DFT results

r²SCAN+rVV10 shifted to the HSE06 gap predicts that SrCa₂SnS₄ [#10] has a calculated onset above band gap of 0.25 eV, an onset of direct absorption at 10 per μm of 3.43 eV, a direct absorption at 589 nm of 0.00 per μm and an efficiency of an ideal solar cell 0.5 μm thick by direct absorption of 6.6 %.
r²SCAN shifted to the HSE06 gap predicts that Li₂Ca₂US₆ [#12] has a calculated onset above band gap of 0.23 eV, an onset of direct absorption at 10 per μm of 2.94 eV, a direct absorption at 589 nm of 0.00 per μm and an efficiency of an ideal solar cell 0.5 μm thick by direct absorption of 9.4 %.
r²SCAN shifted to the HSE06 gap with spin–orbit coupling gives BaSrHgSb₂ [#36] a calculated onset above band gap of 0.16 eV, an onset of direct absorption at 10 per μm of 1.74 eV, a direct absorption at 589 nm of 22 per μm and an efficiency of an ideal solar cell 0.5 μm thick by direct absorption of 11.7 %.
r²SCAN shifted to the HSE06 gap with spin–orbit coupling predicts that Na4LiAt5 [R-3m] has a calculated onset above band gap of 0.04 eV, an onset of direct absorption at 10 per μm of 4.02 eV, a direct absorption at 589 nm of 0.00 per μm and an efficiency of an ideal solar cell 0.5 μm thick by direct absorption of 10.9 %.
r²SCAN+rVV10 shifted to the HSE06 gap gives CrMo₂Se₂S₄ [#160] a calculated onset above band gap of 0.57 eV, an onset of direct absorption at 10 per μm of 0.83 eV, a direct absorption at 589 nm of 15 per μm and an efficiency of an ideal solar cell 0.5 μm thick by direct absorption of 1.5 %.
r²SCAN shifted to the HSE06 gap gives Cs₃RbRe₂O₈ [#12] a calculated onset above band gap of 0.02 eV, an onset of direct absorption at 10 per μm of 4.65 eV, a direct absorption at 589 nm of 0.00 per μm and an efficiency of an ideal solar cell 0.5 μm thick by direct absorption of 9.7 %.
r²SCAN shifted to the HSE06 gap predicts that MgInGaS₄ [#74] has a calculated onset above band gap of 0.22 eV, an onset of direct absorption at 10 per μm of 3.56 eV, a direct absorption at 589 nm of 1.4 per μm and an efficiency of an ideal solar cell 0.5 μm thick by direct absorption of 20.4 %.
r²SCAN+rVV10 shifted to the HSE06 gap predicts that RbBeAs [C2/m] has a calculated onset above band gap of 0.46 eV, an onset of direct absorption at 10 per μm of 2.93 eV, a direct absorption at 589 nm of 0.00 per μm and an efficiency of an ideal solar cell 0.5 μm thick by direct absorption of 11.0 %.